r²SCAN predicts that In2CuSi2N5 (#5) has a formation energy from the elements of -0.53 eV atom⁻¹.
r²SCAN gives Ta4Si3 (#220) a formation energy from the elements of -0.38 eV atom⁻¹.